Crystal, System, Method, Remark, ¹⁷O NMR quadrupolar coupling parameter C_Q [MHz]
InGaZnO4 quenched into the amorphous state at 3 K ps⁻¹, "O atom (bonded to 1 In, 1 Ga and 2 Zn; 3.25 Å from the defect) at an O vacancy (charge 0; the missing O was bonded to 2 Ga and 2 Zn; nearest metals Ga at 1.5 Å, Zn at 1.8 Å, Zn at 1.9 Å, Ga at 2.4 Å and Zn at 3.5 Å)", HSE06 on r2SCAN geometries, such values missed their lab check; a learned potential made the glass, -2.49